First-principles data

wurtzite Zn0.67Mg0.33O:Sn with 4.17% cation-site substitution and 4.17% of cation sites vacant for charge compensation, no applied stress, one quasirandom Zn28Mg16Sn2O48 supercell, single-domain homogeneous reversal by way of the h-BN-type structure
functional: LDA
remark: the same calculation in r2SCAN+rVV10 missed its lab check; real films switch at far lower fields
forward intrinsic coercive field (maximum-slope estimate from the switching path): 5.3 MV/cm
backward intrinsic coercive field (maximum-slope estimate from the switching path): 6.5 MV/cm

cation–anion codoped Pca2₁ Hf0.5Zr0.5O2 (Sc on 6.25% of cation sites, H on 3.12% of anion sites), zero stress, one Hf15Zr15Sc2O62H2 SQS supercell, coherent switching path through the t-phase
functional: r2SCAN
remark: the same calculation in r2SCAN+rVV10 missed its lab check; real films switch at far lower fields
forward intrinsic coercive field (maximum-slope estimate from the switching path): 14.3 MV/cm
backward intrinsic coercive field (maximum-slope estimate from the switching path): 14.3 MV/cm

cation–anion codoped Pca2₁ Hf0.5Zr0.5O2 (Al on 6.25% of cation sites, Cl on 3.12% of anion sites), mechanically free, single SQS configuration Hf15Zr15Al2O62Cl2, uniform polarization flip, spacer layers turn polar and polar layers turn into spacers
functional: r2SCAN+rVV10
remark: this method missed its lab check; real films switch at far lower fields
forward intrinsic coercive field (maximum-slope estimate from the switching path): 9.7 MV/cm
backward intrinsic coercive field (maximum-slope estimate from the switching path): 2.0 MV/cm

polar orthorhombic (Pca21) HfO2 with Gd on 6.25% of the cation sites and compensating vacancies on 1.56% of the O sites, (001) film at 0% biaxial strain, one quasi-random Hf30Gd2O63 cell, uniform polarization reversal with oxygen crossing the cation planes, through Pbcm
functional: r2SCAN+rVV10
remark: this method missed its lab check; real films switch at far lower fields
forward intrinsic coercive field (maximum-slope estimate from the switching path): 18.5 MV/cm
backward intrinsic coercive field (maximum-slope estimate from the switching path): 18.1 MV/cm

Pca21 Hf0.5Zr0.5O2 with Se replacing 3.12% of the anions, mechanically free, single SQS configuration Hf16Zr16O62Se2, uniform polarization flip, spacer layers turn polar and polar layers turn into spacers
functional: r2SCAN+rVV10
remark: this method missed its lab check; real films switch at far lower fields
forward intrinsic coercive field (maximum-slope estimate from the switching path): 16.8 MV/cm
backward intrinsic coercive field (maximum-slope estimate from the switching path): 8.4 MV/cm

Mg and W co-doped wurtzite AlN (6.25% and 2.08% of cation sites, respectively), no applied stress, one quasirandom Al44Mg3WN48 supercell, single-domain homogeneous reversal by way of the h-BN-type structure
functional: r2SCAN+rVV10
remark: this method missed its lab check; real films switch at far lower fields
forward intrinsic coercive field (maximum-slope estimate from the switching path): 25.3 MV/cm
backward intrinsic coercive field (maximum-slope estimate from the switching path): 26.5 MV/cm

wurtzite AlN co-doped with 25% Mg and 25% Hf on the cation sublattice, with the dopants filling adjacent basal planes one after another, stress: 0, cell: Al24Mg12Hf12N48, polarization switching: homogeneous, path: via layered hexagonal
functional: PBEsol
remark: the same calculation in r2SCAN+rVV10 missed its lab check; real films switch at far lower fields
forward intrinsic coercive field (maximum-slope estimate from the switching path): 9.5 MV/cm
backward intrinsic coercive field (maximum-slope estimate from the switching path): 9.5 MV/cm

wurtzite AlN with Mg on 8.33% of the cation sites and Si on 8.33% of the cation sites, (0001) film at +1% biaxial strain, one quasi-random Al40Mg4Si4N48 cell, uniform polarization reversal through the layered hexagonal structure
functional: r2SCAN
remark: the same calculation in r2SCAN+rVV10 missed its lab check; real films switch at far lower fields
forward intrinsic coercive field (maximum-slope estimate from the switching path): 34.8 MV/cm
backward intrinsic coercive field (maximum-slope estimate from the switching path): 35.0 MV/cm

Ti-substituted Pca2₁ Hf0.5Zr0.5O2, 12.5% of cation sites, (111) film with ε_xx = ε_yy = -2% in the film plane, one Hf14Zr14Ti4O64 SQS supercell, homogeneous reversal via space group Pbcm, O atoms traversing the cation planes
functional: r2SCAN+rVV10
remark: this method missed its lab check; real films switch at far lower fields
forward intrinsic coercive field (maximum-slope estimate from the switching path): 12.6 MV/cm
backward intrinsic coercive field (maximum-slope estimate from the switching path): 12.3 MV/cm

polar orthorhombic (Pca21) Hf0.5Zr0.5O2 with Zn on 3.12% of the cation sites and compensating vacancies on 1.56% of the O sites, (001) film at -2% biaxial strain, one quasi-random Zr16Hf15ZnO63 cell, uniform polarization reversal with the polar and spacer layers swapping roles
functional: PBEsol
remark: the same calculation in r2SCAN+rVV10 missed its lab check; real films switch at far lower fields
forward intrinsic coercive field (maximum-slope estimate from the switching path): 11.9 MV/cm
backward intrinsic coercive field (maximum-slope estimate from the switching path): 10.0 MV/cm

strontium-doped Hf0.5Zr0.5O2 in the polar Pca2_1 phase, Sr on 3.12% of cation sites with compensating V_O on 1.56% of O sites, biaxially strained (+2%) (001) film, single Zr16Hf15SrO63 SQS, coherent polarization reversal by exchange of the polar and nonpolar spacer layers
functional: r2SCAN+rVV10
remark: this method missed its lab check; the path passes a structure below both polar states; real films switch at far lower fields
forward intrinsic coercive field (maximum-slope estimate from the switching path): 15.5 MV/cm
backward intrinsic coercive field (maximum-slope estimate from the switching path): 10.9 MV/cm

magnesium-doped Hf0.5Zr0.5O2 in the polar Pca2_1 phase, Mg on 6.25% of cation sites with compensating V_O on 3.12% of O sites, (111) film, -2% biaxial strain, Hf15Zr15Mg2O62 SQS cell, homogeneous polarization switching via the tetragonal phase
functional: PBEsol
remark: the same calculation in r2SCAN+rVV10 missed its lab check; the tetragonal structure is distorted; real films switch at far lower fields
forward intrinsic coercive field (maximum-slope estimate from the switching path): 8.5 MV/cm
backward intrinsic coercive field (maximum-slope estimate from the switching path): 7.1 MV/cm